## amorphous multicomponent oxide with In, Ga and Zn cations in a mole ratio of 1:3:2, O atom (bonded to 2 In and 2 Zn; 3.28 Å from the defect) at interstitial H (charge +1; as a hydroxyl; nearest metals Zn at 2.4 Å, Zn at 2.5 Å, In at 2.6 Å, Zn at 2.7 Å and Zn at 3.0 Å)
LAK on r2SCAN geometries results
remark: such values missed their lab check; a learned potential made the glass
¹⁷O C_Q: 2.90 MHz